{"compound": "ThCs₂I₂Br₄", "space_group": "I4/mmm, no. 139", "method": "r²SCAN+rVV10", "band centre from the valence band top (filled shells, I 5p) [eV]": -0.87, "electrons per atom (filled shells, Br 4p)": 5.4, "band centre from the valence band top (filled shells, Br 4p) [eV]": -1.53}
{"compound": "CsPaTe2Cl", "space_group": "P21/m", "method": "r²SCAN+rVV10", "band centre from the valence band top (filled shells, Te 5s) [eV]": -10.73, "electrons per atom (filled shells, Te 5p)": 4.5, "band centre from the valence band top (filled shells, Te 5p) [eV]": -2.23, "electrons per atom (filled shells, Cl 3p)": 5.4, "band centre from the valence band top (filled shells, Cl 3p) [eV]": -4.35}
{"compound": "TlRbGe₂Cl₆", "space_group": "C2/c, no. 15", "method": "r²SCAN+rVV10", "band centre from the valence band top (filled shells, Ge 4s) [eV]": -5.24, "electrons per atom (filled shells, Ge 4p)": 1.7, "electrons per atom (filled shells, Cl 3p)": 5.4, "band centre from the valence band top (filled shells, Cl 3p) [eV]": -2.11}
{"compound": "Sn₂TlCs₂Br₇", "space_group": "I4/mmm, no. 139", "method": "r²SCAN+rVV10", "band centre from the valence band top (filled shells, Sn 5s) [eV]": -6.03, "electrons per atom (filled shells, Sn 5p)": 1.6, "electrons per atom (filled shells, Br 4p)": 5.5, "band centre from the valence band top (filled shells, Br 4p) [eV]": -3.41}
{"compound": "YSc3Te6", "space_group": "P21/m", "method": "r²SCAN+rVV10", "band centre from the valence band top (filled shells, Te 5p) [eV]": -2.75}
{"compound": "Sn₃RbCl₇", "space_group": "C2/m, no. 12", "method": "r²SCAN+rVV10", "band centre from the valence band top (filled shells, Cl 3p) [eV]": -2.64}
{"compound": "InMgKP₂", "space_group": "C2/m, no. 12", "method": "r²SCAN+rVV10", "band centre from the valence band top (filled shells, P 3p) [eV]": -1.66}
{"compound": "SrTlSeCl", "space_group": "R3m, no. 160", "method": "r²SCAN+rVV10", "band centre from the valence band top (filled shells, Cl 3p) [eV]": -3.30}